Relaxed structures from a DFT study of Al on Hf's site next to Al on Hf's site in HfZrO4 (Pc); polar orthorhombic phase, Hf and Zr in alternate (001) planes

They can include metastable forms, forms that only their symmetry keeps from distorting, and reference structures, such as a clean host or a free molecule. Many lattices were held, and may come from another functional. Learned potentials proposed many of the starting structures, and made any amorphous part.

A supercell with the defect (2 Al, 22 Hf, 96 O and 24 Zr atoms, charge -1, net moment 1 μB), relaxed in HSE06:
144
Lattice="-5.2731 -10.1022 5.0861 -5.25 5.0511 -10.1482 5.2808 -5.0511 -10.1641" pbc="T T T"
Zr -0.111 -1.152 -17.81
O -1.389 0.172 -16.556
O -1.423 -4.876 -16.474
O -0.707 -2.197 -15.968
Hf -2.439 -1.174 -15.254
Hf -2.437 -6.214 -15.199
Hf 0.199 -3.851 -15.213
Al -4.823 -9 -14.975
O -1.169 -4.867 -13.958
O -3.809 -0.181 -13.965
O -1.178 0.188 -14.007
O -3.804 -5.232 -13.947
O -1.938 -2.182 -13.45
O -4.516 -7.944 -13.415
O -1.893 -7.221 -13.433
O -4.556 -2.87 -13.432
O 0.717 -2.841 -13.439
Zr -2.736 -8.894 -12.654
Zr -5.397 -6.267 -12.694
Zr -0.128 -6.21 -12.66
Zr -2.771 -3.86 -12.669
Zr -0.163 -1.159 -12.707
Zr -2.803 1.197 -12.699
Zr 2.49 -3.816 -12.632
O 3.663 -5.077 -11.58
O -4.022 -10.282 -11.413
O -1.392 -9.927 -11.365
O -4.059 -5.231 -11.396
O 1.144 -5.12 -11.379
O -1.443 -4.875 -11.4
O -4.077 -0.17 -11.403
O -1.498 0.172 -11.422
O -3.342 -7.887 -10.887
O -5.996 -7.281 -10.911
O -0.719 -7.259 -10.883
O -3.363 -2.84 -10.892
O -5.985 -2.206 -10.857
O -0.714 -2.184 -10.897
O -3.368 2.224 -10.901
O 2.041 -2.68 -10.837
Hf 2.829 -6.222 -10.153
Hf -2.469 -1.173 -10.156
Hf -2.434 -11.29 -10.135
Hf -5.047 -8.922 -10.147
Hf 0.191 -8.928 -10.133
Hf -2.436 -6.233 -10.119
Hf -5.087 -3.884 -10.138
Hf 0.21 -3.797 -10.113
Hf -5.092 1.171 -10.137
O 4.232 -4.865 -9.048
O -3.788 -10.276 -8.905
O -3.794 -5.203 -8.872
O 1.518 -5.181 -8.883
O -6.435 -4.889 -8.87
O -1.141 -4.874 -8.889
O -3.815 -0.178 -8.875
O -6.448 0.173 -8.866
O -1.186 0.169 -8.904
O -1.157 -9.918 -8.802
O -1.877 -12.315 -8.383
O -4.524 -7.897 -8.385
O 0.75 -7.883 -8.385
O -7.172 -7.242 -8.358
O -1.907 -2.202 -8.388
O -4.532 2.203 -8.372
O -1.914 -7.253 -8.346
O 3.371 -7.221 -8.349
O -4.55 -2.856 -8.348
O 0.73 -2.861 -8.327
O -7.193 -2.197 -8.319
Zr 2.542 -3.822 -7.65
Zr -0.154 -11.341 -7.576
Zr 2.481 -8.896 -7.598
Zr -5.402 -6.251 -7.604
Zr -0.147 -6.242 -7.61
Zr -8.099 -3.87 -7.561
Zr -2.779 -3.85 -7.588
Zr -5.426 -1.192 -7.587
Zr -0.15 -1.182 -7.63
Zr -2.784 1.189 -7.606
Zr -2.772 -8.986 -7.521
O -4.235 -10.113 -6.459
O -1.415 0.172 -6.358
O 1.158 -10.269 -6.319
O -4.059 -5.224 -6.316
O 1.213 -5.238 -6.331
O -6.713 -4.867 -6.31
O -1.418 -4.902 -6.328
O -4.064 -0.165 -6.316
O -1.584 -10.296 -6.208
O -9.395 -5.168 -6.246
O -0.378 -12.736 -5.859
O -0.767 -7.359 -5.865
O -0.735 -2.217 -5.851
O -3.358 -7.893 -5.784
O 1.896 -7.905 -5.801
O -5.999 -7.246 -5.814
O 1.925 -2.854 -5.824
O -3.371 -2.833 -5.809
O -6.023 -2.216 -5.791
O -3.349 2.207 -5.805
O -8.683 -2.831 -5.739
Hf -5.114 -8.922 -5.083
Hf -7.73 -6.227 -5.064
Hf -2.455 -6.234 -5.063
Hf 0.187 -3.862 -5.076
Hf -2.442 -1.161 -5.052
Hf 0.153 -8.952 -5.023
Hf -5.087 -3.868 -5.048
Al -2.505 -11.312 -4.867
O -3.779 -10.33 -3.927
O -1.158 0.169 -3.855
O -1.182 -9.919 -3.768
O -9.03 -5.186 -3.789
O -3.811 -5.23 -3.796
O -6.428 -4.882 -3.778
O -1.176 -4.897 -3.816
O -3.811 -0.164 -3.778
O -1.91 -12.26 -3.372
O -4.552 -7.953 -3.269
O -7.181 -7.243 -3.283
O -1.921 -7.25 -3.291
O -4.559 -2.853 -3.277
O 0.702 -2.85 -3.303
O -1.911 -2.226 -3.335
Zr -2.771 -8.958 -2.578
Zr -5.401 -6.26 -2.519
Zr -0.165 -6.243 -2.522
Zr -2.781 -3.852 -2.524
Zr -0.174 -1.148 -2.487
O -4.048 -10.294 -1.285
O -1.431 -9.933 -1.239
O -4.064 -5.231 -1.232
O -1.452 -4.899 -1.249
O -3.351 -7.908 -0.762
O -3.391 -2.822 -0.754
O -5.994 -7.269 -0.742
O -0.752 -2.259 -0.741
Hf -2.452 -11.283 0.015
Hf -5.077 -8.93 -0.012
Hf -2.479 -6.256 0.024
O -3.819 -10.277 1.286
O -3.827 -5.218 1.293
O -4.527 -7.885 1.725
